WCo3 in P4/mmm by DFT (PBEsol) -> formation energy 0.07 eV/atom